DFT results

Calculations on BaO5Ti2 (Cmcm, orthorhombic) (gap: HSE06, wavelength: 589, thickness: 500) with an independent-particle absorption spectrum (r2SCAN, shifted to HSE06's gap) yield a calculated absorption onset relative to the band gap of 0.33 eV, an index of refraction at 589 nm of 2.31 and a birefringence Δn at 589 nm of 0.169.
With an independent-particle absorption spectrum (r2SCAN, shifted to HSE06's gap), we obtain for trirutile MgO6Sb2 (gap: HSE06, wavelength: 589, thickness: 500) a calculated absorption onset relative to the band gap of 0.77 eV, an index of refraction at 589 nm of 1.92 and a birefringence Δn at 589 nm of 0.080. Experiment gives it a refractive index of 1.885 (bystromite, at 589 nm).
With an independent-particle absorption spectrum (r2SCAN, shifted to HSE06's gap), we obtain for orthorhombic CrO3Y a calculated absorption onset relative to the band gap of 0.23 eV, a birefringence Δn at 589 nm of 0.038 and an index of refraction at 589 nm of 2.13.
With an independent-particle absorption spectrum (r2SCAN, shifted to HSE06's gap), we obtain for BeTe2Zn (I-42d, tetragonal) a calculated absorption onset relative to the band gap of 0.90 eV, a birefringence Δn at 589 nm of 0.042 and an index of refraction at 589 nm of 2.88.
With r2SCAN+rVV10, we obtain for spinel In2O4Zn (gap: own, wavelength: 589, thickness: 500) a calculated absorption onset relative to the band gap of 0.48 eV, a calculated Kane energy E_P of the lowest direct interband transition of 0.00 eV, an index of refraction at 589 nm of 2.20 and a birefringence Δn at 589 nm of 0.000.
With an independent-particle absorption spectrum (r2SCAN, shifted to HSE06's gap), we obtain for PdSe2O5 (C2/c) a calculated absorption onset relative to the band gap of 0.52 eV, a birefringence Δn at 589 nm of 0.048 and an index of refraction at 589 nm of 2.09.
Calculations on Br6SbTl3 (P21/c, monoclinic) with an independent-particle absorption spectrum (r2SCAN, shifted to HSE06's gap) yield a calculated absorption onset relative to the band gap of 0.13 eV, a birefringence Δn at 589 nm of 0.116 and an index of refraction at 589 nm of 2.50.
With DFT-r2SCAN, we obtain for O11Te4Tm2 (C2/c, monoclinic) (gap: own, wavelength: 589, thickness: 500) (remark: 4f levels left out) a calculated absorption onset relative to the band gap of 0.10 eV, a calculated Kane energy E_P of the lowest direct interband transition of 0.29 eV, an index of refraction at 589 nm of 2.15 and a birefringence Δn at 589 nm of 0.263.
Calculations on BeCu2GeSe4 (I-4, tetragonal) with an independent-particle absorption spectrum (r2SCAN, shifted to HSE06's gap) yield a calculated absorption onset relative to the band gap of 0.17 eV.
Calculations on Sb3AsS6 (Pmc21) with an independent-particle absorption spectrum (r2SCAN, shifted to HSE06's gap) yield a calculated absorption onset relative to the band gap of 0.20 eV, a birefringence Δn at 589 nm of 1.305 and an index of refraction at 589 nm of 4.33.
With an independent-particle absorption spectrum (r2SCAN, shifted to HSE06's gap), we obtain for Sr3Al2O6 (I4/mmm) (gap: HSE06, wavelength: 589, thickness: 500) a calculated absorption onset relative to the band gap of 0.98 eV, an index of refraction at 589 nm of 1.82 and a birefringence Δn at 589 nm of 0.026. Measurements on Sr3Al2O6 (phase not stated) find a refractive index of 1.728 (at 589 nm).
Calculations on Ca4Mg3H14 (P-62m) with an independent-particle absorption spectrum (r2SCAN, shifted to HSE06's gap) yield a calculated absorption onset relative to the band gap of 0.27 eV, a birefringence Δn at 589 nm of 0.064 and an index of refraction at 589 nm of 2.01.